{"formula": "LaHfBiO6", "sg": "P312", "xc": "TASK", "mean electron effective mass [m_e]": 0.84}
{"formula": "Rb2NaZrOF5", "sg": "I4mm", "xc": "r2SCAN", "remark": "doubtful", "mean electron effective mass [m_e]": 6.24}
{"formula": "GaIn2P2As", "sg": "Cm, no. 8", "xc": "HSE06", "mean electron effective mass [m_e]": 0.08}
{"formula": "CdAgCsSe2", "sg": "Cmme, no. 67", "xc": "PBEsol+D3", "mean electron effective mass [m_e]": 0.24}
{"formula": "ordered Cd0.5Zn0.5Se0.25Te0.75", "sg": "Pmm2, no. 25", "xc": "PBEsol", "mean electron effective mass [m_e]": 0.07}
{"formula": "NaYIn2I6", "sg": "R3", "xc": "mTASK", "remark": "doubtful", "mean electron effective mass [m_e]": 1.93}
{"formula": "LaBaF5", "sg": "C2/c, no. 15", "xc": "HISS+SOC", "mean electron effective mass [m_e]": 0.79}
{"formula": "SrCaOTe", "sg": "P63mc", "xc": "HISS", "mean electron effective mass [m_e]": 0.38}
{"formula": "RuSr2H6", "sg": "Fm-3m, no. 225", "xc": "PBEsol", "mean electron effective mass [m_e]": 0.70}
{"formula": "RhKSSe", "sg": "R3m, no. 160", "xc": "N12", "mean electron effective mass [m_e]": 0.41}
{"formula": "Sn3ZrS6Se2", "sg": "R-3m, no. 166", "xc": "r2SCAN", "mean electron effective mass [m_e]": 0.42}
{"formula": "BiScS3", "sg": "P21/m, no. 11", "xc": "PBEsol", "mean electron effective mass [m_e]": 0.71}
{"formula": "LaHBrI", "sg": "R3m, no. 160", "xc": "r²SCAN+D3(BJ)", "remark": "doubtful", "mean electron effective mass [m_e]": 1.52}
{"formula": "GaNiTa", "sg": "F-43m, no. 216", "xc": "TPSS", "remark": "doubtful: the gap is so narrow that the bands may be inverted", "mean electron effective mass [m_e]": 0.18}
{"formula": "Mg3STe2", "sg": "P-3m1", "xc": "WC", "mean electron effective mass [m_e]": 0.25}
{"formula": "Bi2K2O5", "sg": "P1, no. 1", "xc": "LDA", "mean electron effective mass [m_e]": 2.14}
{"formula": "TiZrHfS6", "sg": "R3, no. 146", "xc": "rVV10", "mean electron effective mass [m_e]": 0.70}
{"formula": "KIF2", "sg": "P63/mmc", "xc": "r2SCAN", "mean electron effective mass [m_e]": 0.84}
{"formula": "WSe3", "sg": "Pbcm, no. 57", "xc": "HSE06", "mean electron effective mass [m_e]": 0.30}
{"formula": "GaLiBe2Se4", "sg": "I-42m, no. 121", "xc": "LDA", "mean electron effective mass [m_e]": 0.45}
{"formula": "GaOsNbMg", "sg": "F-43m, no. 216", "xc": "LAK", "mean electron effective mass [m_e]": 0.40}
{"formula": "ordered Zn0.5Cd0.5GeP1.5As0.5", "sg": "P1, no. 1", "xc": "HSE06", "remark": "doubtful", "mean electron effective mass [m_e]": 0.11}
{"formula": "CdLiTeI", "sg": "R3m, no. 160", "xc": "mTASK", "mean electron effective mass [m_e]": 0.20}
{"formula": "AuCs2Br", "sg": "R3m, no. 160", "xc": "r2SCAN", "mean electron effective mass [m_e]": 0.43}